Calculated properties

r2SCAN predicts that KCaCuH4 [P2_1/m] has an energy separation between the two highest valence bands of 0.03 eV.
r2SCAN gives Cr3GaC2 [P6_3/mmc] an interband ε2 at 3 eV of 14 and an interband ε2 at 5 eV of 12.
r2SCAN gives Y4Hf3O12 [P-1] a second-order elastic constant C44 of 92.6 GPa, a second-order elastic constant C55 of 87.8 GPa, a second-order elastic constant C66 of 93.6 GPa, a second-order elastic constant C14 of -8.6 GPa, a second-order elastic constant C15 of 5.5 GPa and a second-order elastic constant C16 of -1.0 GPa.
r2SCAN gives CuPdSe4 [C2/m] a calculated band gap of 0.0 eV.
r2SCAN gives SrIn5Ga [P4/mmm] an average Bader volume per Sr atom of 19.4 Å³, an average Bader volume per In atom of 29.7 Å³ and an average Bader volume per Ga atom of 21.4 Å³.
r2SCAN+rVV10 gives β-ReCl4 a distance between the nearest rhenium and chlorine atoms of 2.27 Å.
r2SCAN gives NaRhBi [P4/nmm] an ωp of 3.54 eV, a Fermi-surface rms average of vF of 3.94 ×10⁵ m/s, a λ × ρ0 of 16.4 ×10⁻¹⁶ Ω m², a smallest principal plasma frequency of 3.14 eV, a maximum plasma frequency of 3.72 eV and a product of bulk resistivity and mean free path (ρ0λ) along the optimal axis of 15.2 ×10⁻¹⁶ Ω m².
r2SCAN+rVV10 predicts that C5H9Cl4FeN2 [P2_1] has a valence-band separation Ev1 − Ev2 within the VBM spin channel of 0.01 eV.
r2SCAN gives Sr2MnRh3Sb4 [P-4m2] a formation energy from the elements of -0.7 eV atom⁻¹.
r2SCAN gives Ti6CO3N2 [C2/m] an interband ε2 at 3 eV of 4.1 and an interband ε2 at 5 eV of 3.8.
r2SCAN predicts that BaIrPd2Ga4 [R-3m] has a reflectivity at 450 nm of 33 %, a reflectivity at 550 nm of 51 %, a reflectivity at 633 nm of 55 % and a reflectivity at 650 nm of 55 %.
r2SCAN predicts that Sc2RhAl3 [P63/mmc] has a density of states at the Fermi level of 0.31 per eV per atom.
r2SCAN gives Sr5Mg4Ga4 [I4/m] a net magnetization of 0.012 T and an electron spin polarisation at εF of -25 %.
r2SCAN+U+rVV10 gives Cs3RbMn2Br9 [P-3m1] a formation energy from the elements of -1.6 eV atom⁻¹.
r2SCAN+rVV10 gives C10H18BF3NO3PS [P-1] an electric field gradient Vzz at N of 2.88 ×10²¹ V/m², a (Vxx − Vyy)/Vzz at the N site of 0.11, a modulus of the nitrogen nuclear quadrupole coupling e²Qq/h of 1.42 MHz, a highest nuclear quadrupole resonance frequency of nitrogen of 1.11 MHz, an electric field gradient Vzz at S of 3.25 ×10²¹ V/m² and a (Vxx − Vyy)/Vzz at the S site of 0.29.
r2SCAN gives Sr2LaMg [P4mm] a B0 of 18 GPa.